Calculated properties

DFT (LDA) run on Ir3Ni3Cd2 [Pmmm] finished: magnetic moment per atom = 0.00 Bohr magnetons per atom
rev-vdW-DF2 run on FeGe2F6 [P-1, triclinic], biaxially strained by -1% in the (001) plane finished: volume = 15.6 Å³ per atom
vdW-DF2 run on NbCoGe [Pnma], +2.25% uniaxial strain along [001], other dimensions held finished: density of states within about 0.4 eV of the Fermi energy = 0.657 states/eV per atom
DFT-PBEsol run on Fe9Al2Si [P-3m1, trigonal] finished: volume = 11.4 Å³ per atom